{"compound": "potassium bromide (KBr₃)", "space_group": "P-1, #2", "method": "DFT-PBEsol", "volume per atom [A^3/atom]": 38}
{"compound": "TaTiRh2Cu8", "space_group": "P-4m2", "method": "DFT-r2SCAN", "volume per atom [A^3/atom]": 13}
{"compound": "Mn-Co-Al compound MnCo₄Al₃", "space_group": "R-3m, #166", "method": "DFT-r2SCAN", "volume per atom [A^3/atom]": 11}
{"compound": "Ir4Pt4Cu5Ni", "space_group": "P1", "method": "PET-OMat-S (machine-learned potential)", "volume per atom [A^3/atom]": 14}
{"compound": "Ca-Sc-Pd compound Ca₂ScPd₃", "space_group": "P4/mmm, #123", "method": "PET-OMAD-S (machine-learned potential)", "volume per atom [A^3/atom]": 20}
{"compound": "AgPSe", "space_group": "Pnma, #62", "method": "r2SCAN+SOC", "volume per atom [A^3/atom]": 23}
{"compound": "scandium lithium hafnium selenide (ScLiHfSe₄)", "space_group": "Imma, #74", "method": "SG4", "volume per atom [A^3/atom]": 23}
{"compound": "Sr₂AsBr", "space_group": "I4₁/amd, #141", "method": "DFT-r2SCAN", "volume per atom [A^3/atom]": 33}
{"compound": "Ru-Ni-Cu compound RuNi₅Cu₂", "space_group": "Immm, #71", "method": "SevenNet-l3i5 (machine-learned potential)", "volume per atom [A^3/atom]": 11}
{"compound": "Mn-Fe-Ni compound MnFe₂Ni₃", "space_group": "C2/m, #12", "method": "DFT-PBEsol", "remark": "doubtful", "volume per atom [A^3/atom]": 11}
{"compound": "RuW₃Ni₂Cu₂Al₈", "space_group": "Fmmm, #69", "method": "PET-OMat-S (machine-learned potential)", "volume per atom [A^3/atom]": 14}
{"compound": "zirconium titanium nickel silicide (Zr₂TiNi₄Si₄)", "space_group": "Imm2, #44", "method": "PET-OMat-S (machine-learned potential)", "volume per atom [A^3/atom]": 14}